Simulation summary

GGA-PBEsol run on NiCoSi in Pnma, #62, (010) facet, 7.3 Å film finished: D(E) averaged from about 0.2 eV below to about 0.2 eV above EF = 1.008 states/eV per atom
PBE+rVV10L run on CrB-type SrSi in Cmcm, #63 finished: D(E) averaged from about 0.2 eV below to about 0.2 eV above EF = 0.386 states/eV per atom
LDA run on NaTl-type ZnLi, (111) facet, 3.5 Å film (remark: doubtful) finished: D(E) averaged from about 0.2 eV below to about 0.2 eV above EF = 0.584 states/eV per atom
GGA-PBE run on ordered W0.5Mo0.5Ge, (10-10)-oriented slab, about 8 Å thick, with P for the outermost Ge finished: D(E) averaged from about 0.2 eV below to about 0.2 eV above EF = 0.819 states/eV per atom
vdW-DF run on ZrAl in P-6m2, #187, (11-20) facet, 6.1 Å film finished: D(E) averaged from about 0.2 eV below to about 0.2 eV above EF = 0.673 states/eV per atom
PW91 run on RuNiSi4 in P4/mmm, (101) surface, 6.4 Å film finished: D(E) averaged from about 0.2 eV below to about 0.2 eV above EF = 0.443 states/eV per atom
r²SCAN run on Bi2Ca in Cmcm, #63, (001) facet, 6.8 Å film (remark: doubtful) finished: D(E) averaged from about 0.2 eV below to about 0.2 eV above EF = 0.929 states/eV per atom
GGA-PBE run on Pt3Ir in P4/mmm, #123, (110) facet, 7.9 Å film finished: D(E) averaged from about 0.2 eV below to about 0.2 eV above EF = 1.617 states/eV per atom
LDA run on AlGaPSb in R3m, #160 finished: D(E) averaged from about 0.2 eV below to about 0.2 eV above EF = 0.047 states/eV per atom
LDA run on ordered Ca0.75Sr0.25 in Pm-3m, #221, (111) facet, 9.7 Å film (remark: doubtful) finished: D(E) averaged from about 0.2 eV below to about 0.2 eV above EF = 1.231 states/eV per atom
GGA-PBEsol run on L10 PtFe in P4/mmm, #123, (101) facet, 8.7 Å film finished: D(E) averaged from about 0.2 eV below to about 0.2 eV above EF = 0.933 states/eV per atom, electron spin polarization in an energy window around EF = -55.10 %, maximum site-projected spin moment = 2.985 μ_B
PBE+SOC run on WSi2, (001)-oriented slab, about 12 Å thick, with As for the outermost Si finished: D(E) averaged from about 0.2 eV below to about 0.2 eV above EF = 0.646 states/eV per atom
GGA-PBE run on B2 CoAl in Pm-3m, (110) surface, 9.9 Å film finished: D(E) averaged from about 0.2 eV below to about 0.2 eV above EF = 0.557 states/eV per atom
rev-vdW-DF2 run on RuIr in Pmmn, (001) surface, 19.0 Å film finished: D(E) averaged from about 0.2 eV below to about 0.2 eV above EF = 1.201 states/eV per atom
r²SCAN run on η-Sn4Au in Ccce, #68, (110) facet, 5.7 Å film (remark: doubtful) finished: D(E) averaged from about 0.2 eV below to about 0.2 eV above EF = 0.390 states/eV per atom
AM05 run on Hf3C2N in I4/mmm, #139, (001) facet, 20.6 Å film finished: D(E) averaged from about 0.2 eV below to about 0.2 eV above EF = 0.178 states/eV per atom
GGA-PBE run on TaHfC2 in P4/mmm, #123, (110) facet, 4.5 Å film finished: D(E) averaged from about 0.2 eV below to about 0.2 eV above EF = 0.266 states/eV per atom
GGA-PBE run on Nb2C, (10-10)-oriented slab, about 8 Å thick finished: D(E) averaged from about 0.2 eV below to about 0.2 eV above EF = 0.879 states/eV per atom
GGA-PBE run on Al3Pt2 in P-3m1, #164 finished: D(E) averaged from about 0.2 eV below to about 0.2 eV above EF = 0.175 states/eV per atom
revPBE run on IrRhO4 in Cmmm, #65 finished: D(E) averaged from about 0.2 eV below to about 0.2 eV above EF = 0.549 states/eV per atom
GGA-PBEsol run on L21 AlRu2Ta, (110) facet, 4.3 Å film finished: D(E) averaged from about 0.2 eV below to about 0.2 eV above EF = 0.783 states/eV per atom
GGA-PBEsol run on TiLaGe2 in Cmcm, #63, (001) facet, 6.2 Å film finished: D(E) averaged from about 0.2 eV below to about 0.2 eV above EF = 1.255 states/eV per atom
GGA-PBE run on SnSrP, (100)-oriented slab, about 9 Å thick (on the ordered crystal's own axes), with Ga for the outermost Sn (remark: doubtful) finished: D(E) averaged from about 0.2 eV below to about 0.2 eV above EF = 0.258 states/eV per atom
GGA-PBE run on CuAuSb2 in P-3m1, #164, (10-10) facet, 7.4 Å film finished: D(E) averaged from about 0.2 eV below to about 0.2 eV above EF = 0.276 states/eV per atom
GGA-PBEsol run on SnCdPAs in R3m, #160, (11-20) facet, 6.4 Å film finished: D(E) averaged from about 0.2 eV below to about 0.2 eV above EF = 0.340 states/eV per atom
PBE+D3(BJ) run on CdAg2Li in Fm-3m, #225, (110) facet, 6.9 Å film (remark: doubtful) finished: D(E) averaged from about 0.2 eV below to about 0.2 eV above EF = 0.371 states/eV per atom
GGA-PBE run on GaSb, (110)-oriented slab, about 13 Å thick, with N for the outermost Sb finished: D(E) averaged from about 0.2 eV below to about 0.2 eV above EF = 0.371 states/eV per atom
GGA-PBEsol run on CeRuPO in P4/nmm, (100) surface, 7.9 Å film (remark: doubtful) finished: D(E) averaged from about 0.2 eV below to about 0.2 eV above EF = 1.345 states/eV per atom
r²SCAN run on AgCu, (001) film, about 9 Å thick finished: D(E) averaged from about 0.2 eV below to about 0.2 eV above EF = 0.272 states/eV per atom
r²SCAN run on TlNi2S2 in I4/mmm, #139, (101) facet, 10.7 Å film finished: D(E) averaged from about 0.2 eV below to about 0.2 eV above EF = 0.855 states/eV per atom
PBE+D3 run on LaO in Fm-3m, #225, (110) facet, 5.4 Å film finished: D(E) averaged from about 0.2 eV below to about 0.2 eV above EF = 0.723 states/eV per atom
GGA-PBE run on TiSi in Cmmm, #65, (100) facet, 9.1 Å film (remark: doubtful) finished: D(E) averaged from about 0.2 eV below to about 0.2 eV above EF = 0.774 states/eV per atom